Calculated properties

YRh4Ga6 (P-6m2) / DFT-r2SCAN / theoretical band gap: 0.00 eV